Q: What does HSE06-D3(BJ)//r2SCAN+rVV10 with a ωB97M-V cluster correction give for the reaction O-H* + BCl3 + NH3 → O-BCl2* + NH3·HCl (first ligand exchange) on (101)-oriented alpha-cristobalite SiO2 with a silanol number of 4.9 OH/nm2 (all single silanols) (periodic cell with a 1.63 nm² cross section) (remark: not checked against measurements)?
A: The E_ads of both molecules co-adsorbed before reaction, negative when bound is -1.45 eV and the energy of the adsorbed products relative to the separated reactants, prior to desorption is -2.30 eV.

Task: estimate the RPBE//r2SCAN+rVV10 result for the etch step (*N)SiF3 + HF(g) + HF(g) → *NH + HF(g) + SiF4(g) (HF breaking the last Si-N back bond, with a second HF as the proton's relay; once the site has reacted with 2 HF) on β-Si3N4(0001) with OH and NH coverages of 6.0 and 6.0 nm⁻² (periodic slab with a lateral area of 1.50 nm²) (remark: not checked against measurements; the adsorbed state has already changed a bond; the surface is metastable, as it has a lower form).
Answer: combined adsorption energy E_ads of both molecules in the pre-reaction complex (negative if favourable) -0.42 eV